Task: estimate the hybrid DFT (HSE06) result for Li2NpPbS4 (space group P2/m, #10).
Answer: calculated minimum vertical gap between the valence and conduction bands 1.68 eV

Q: What does hybrid DFT (HSE06) give for NaCaPO4 (space group Cmcm)?
A: The calculated minimum vertical gap between the valence and conduction bands is 6.66 eV and the calculated Eg^SOC is 6.66 eV.

Task: estimate the hybrid DFT (HSE06) result for As4SiTe7 (space group P-3m1, #164).
Answer: calculated minimum vertical gap between the valence and conduction bands 0.37 eV, calculated Eg^SOC 0.16 eV and calculated minimum vertical band gap in the presence of SOC 0.32 eV

Task: estimate the DFT (r2SCAN) result for Cu7KS4 (space group P1, #1).
Answer: calculated minimum vertical gap between the valence and conduction bands 0.70 eV

Task: estimate the hybrid DFT (HSE06) result for Pa2N3Cl (space group C2/m).
Answer: calculated minimum vertical gap between the valence and conduction bands 3.23 eV, calculated Eg^SOC 3.11 eV and calculated minimum vertical band gap in the presence of SOC 3.17 eV

Q: What does hybrid DFT (HSE06) give for CuCdPtO4 (space group Imma)?
A: The calculated minimum vertical gap between the valence and conduction bands is 2.85 eV and the calculated Eg^SOC is 2.76 eV.

Q: What does hybrid DFT (HSE06) give for Ge2O7Sr3 (space group I4/mmm, #139)?
A: The calculated minimum vertical gap between the valence and conduction bands is 3.94 eV and the calculated Eg^SOC is 3.38 eV.

Q: What does hybrid DFT (HSE06) give for Mg2ZnO3 (space group Cmc21)?
A: The calculated minimum vertical gap between the valence and conduction bands is 4.30 eV and the calculated Eg^SOC is 4.30 eV.

Task: estimate the hybrid DFT (HSE06) result for C6H5O7PSSn2 (space group P-1, #2).
Answer: calculated minimum vertical gap between the valence and conduction bands 4.27 eV, calculated Eg^SOC 4.18 eV and calculated minimum vertical band gap in the presence of SOC 4.26 eV

Q: What does hybrid DFT (HSE06) give for Cs3Ga4In5 (space group I-4m2, #119)?
A: The calculated minimum vertical gap between the valence and conduction bands is 0.66 eV and the calculated Eg^SOC is 0.46 eV.

Task: estimate the hybrid DFT (HSE06) result for O18Ru7Sr2 (space group P-1, #2).
Answer: calculated minimum vertical gap between the valence and conduction bands 1.15 eV

Q: What does hybrid DFT (HSE06) give for Na2Al2Si3O10·2H2O (space group Fdd2)?
A: The calculated minimum vertical gap between the valence and conduction bands is 6.41 eV and the calculated Eg^SOC is 6.41 eV.

Task: estimate the r²SCAN+rVV10 result for As2KSe4 (space group P-1, #2).
Answer: calculated minimum vertical gap between the valence and conduction bands 1.64 eV

Q: What does r²SCAN+rVV10 give for C9H6Cl2N2S (space group P21/c, #14)?
A: The calculated minimum vertical gap between the valence and conduction bands is 2.73 eV.

Task: estimate the hybrid DFT (HSE06) result for inverse spinel copper(II) gallate (space group Imma, #74).
Answer: calculated minimum vertical gap between the valence and conduction bands 3.21 eV

Task: estimate the DFT (r2SCAN) result for AgCdCuSe4Si (space group I-4, #82).
Answer: calculated minimum vertical gap between the valence and conduction bands 0.66 eV

Q: What does hybrid DFT (HSE06) give for AgHfO7Si2 (space group C2, #5)?
A: The calculated minimum vertical gap between the valence and conduction bands is 2.18 eV and the calculated Eg^SOC is 2.09 eV.

Task: estimate the hybrid DFT (HSE06) result for Na2Sn(OH)6 (space group R-3).
Answer: calculated minimum vertical gap between the valence and conduction bands 5.62 eV, calculated Eg^SOC 5.45 eV and calculated minimum vertical band gap in the presence of SOC 5.60 eV

Task: estimate the DFT (r2SCAN) result for potassium gallium disulfide (space group C2/c, #15).
Answer: calculated minimum vertical gap between the valence and conduction bands 3.21 eV

Task: estimate the GW (G₀W₀@r²SCAN) result for Zn5TeSe4 (space group R3m).
Answer: calculated minimum vertical gap between the valence and conduction bands 1.74 eV, quasiparticle renormalization factor Z at the VBM 0.79, quasiparticle weight at the conduction band minimum 0.81, calculated Eg^SOC 1.48 eV and calculated minimum vertical band gap in the presence of SOC 1.48 eV

Q: What does hybrid DFT (HSE06) give for MgGaAlO4 (space group Imma)?
A: The calculated minimum vertical gap between the valence and conduction bands is 5.30 eV and the calculated Eg^SOC is 5.29 eV.

Q: What does hybrid DFT (HSE06) give for Cl6Na2V (space group P21/c, #14)?
A: The calculated minimum vertical gap between the valence and conduction bands is 2.53 eV.

Q: What does hybrid DFT (HSE06) give for Na3CaCe2S6 (space group C2/m)?
A: The calculated minimum vertical gap between the valence and conduction bands is 0.32 eV.

Task: estimate the hybrid DFT (HSE06) result for RbNd2CuSeS3 (space group Cmcm) (remark: 4f levels left out).
Answer: calculated minimum vertical gap between the valence and conduction bands 1.69 eV

Task: estimate the hybrid DFT (HSE06) result for NaAg2AcCl6 (space group R3).
Answer: calculated minimum vertical gap between the valence and conduction bands 3.96 eV, calculated Eg^SOC 3.93 eV and calculated minimum vertical band gap in the presence of SOC 3.93 eV

Task: estimate the hybrid DFT (HSE06) result for Ag2F2SeSr2Te (space group P4mm, #99).
Answer: calculated minimum vertical gap between the valence and conduction bands 1.93 eV, calculated Eg^SOC 1.73 eV and calculated minimum vertical band gap in the presence of SOC 1.73 eV

Q: What does hybrid DFT (HSE06) give for dysprosium stannate (space group Fd-3m, #227) (remark: 4f levels left out)?
A: The calculated minimum vertical gap between the valence and conduction bands is 4.54 eV, the calculated Eg^SOC is 4.52 eV and the calculated minimum vertical band gap in the presence of SOC is 4.52 eV.

Task: estimate the hybrid DFT (HSE06) result for Ge3O9Sb2 (space group P63/m, #176).
Answer: calculated minimum vertical gap between the valence and conduction bands 4.81 eV, calculated Eg^SOC 4.46 eV and calculated minimum vertical band gap in the presence of SOC 4.80 eV

Task: estimate the hybrid DFT (HSE06) result for ClFIPu (space group R3m, #160).
Answer: calculated minimum vertical gap between the valence and conduction bands 2.73 eV

Q: What does r²SCAN+rVV10 give for S4SnSr2 (space group Pnma, #62)?
A: The calculated minimum vertical gap between the valence and conduction bands is 2.88 eV and the calculated Eg^SOC is 2.86 eV.

Task: estimate the DFT (r2SCAN) result for GeO6PdTe (space group P-31c, #163).
Answer: calculated minimum vertical gap between the valence and conduction bands 1.95 eV and calculated Eg^SOC 1.85 eV

Task: estimate the hybrid DFT (HSE06) result for Fr2KYBr6 (space group Fm-3m).
Answer: calculated minimum vertical gap between the valence and conduction bands 5.40 eV, calculated Eg^SOC 5.29 eV and calculated minimum vertical band gap in the presence of SOC 5.29 eV